formula  space group  case  method  remark  result
Br5 Na2 Tl3  C2/m  -  DFT (PBEsol)  doubtful  CBM effective mass 0.45 m₀
4H-Ge  -  +2.4% biaxial strain in the (11-20) plane  GFN1-xTB (tight binding)  -  softest optical mode frequency at q = 0 (negative if unstable) 42.52 cm⁻¹